Calculated properties

PbSnSe2 [P4/nmm], (100) surface, 4.4 Å film
functional: HISS
electron affinity χ: 3.27 eV